* Ag3ScO3 in P2_1/m: r2SCAN+rVV10 formation energy -1.47 eV per atom
* GaMo3N5 in Pna2_1: r2SCAN+rVV10 density 7.29 g/cm³, energy above competing phases 75 meV/atom, cohesive energy 5.57 eV/atom, states at Fermi level 0.07 per eV per atom
* Mn3AlAs3 in C222_1: r2SCAN+rVV10 net magnetic moment 0.14 μB per atom
* NbCr4C2N in R-3m: DFT-r2SCAN density 6.37 g/cm³, cohesive energy 5.31 eV/atom, states at Fermi level 0.355 per eV per atom
* Au2Sn2O3 in I2_13: r2SCAN+rVV10 net magnetic moment 0.00 μB per atom
* TiTa2AgZnSn2Ge in P4: DFT-r2SCAN density 10.05 g/cm³, energy above competing phases 109 meV/atom, cohesive energy 4.57 eV/atom, states at Fermi level 0.40 per eV per atom
* CdBr3Cl2 in P-1, (021) surface: r2SCAN+rVV10 (remark: perhaps lowered by a distortion) surface energy 0.22 J/m²
* Fe5Al6 in Immm: DFT-r2SCAN largest atomic moment 2.47 μB, magnetisation 0.00 T, size of the spin polarisation at Fermi level 0.00 %, lead of parallel spins over the best other order -17 meV per magnetic atom
* Rb3Na2SiP3 in Ibam: LAK volume 27.3 Å³ per atom
* LiAsN2 in I-42d: diffusion Monte Carlo on cohesion (with LDA's fixed nodes) cohesive energy by diffusion Monte Carlo 3.89 eV per atom
* Y4Sc5Zr2Rh9B16 in P6/mmm: DFT-r2SCAN formation energy -0.87 eV per atom
* Zn2OS in I-42d: DFT-r2SCAN density 4.88 g/cm³, energy above competing phases 65 meV/atom, cohesive energy 3.43 eV/atom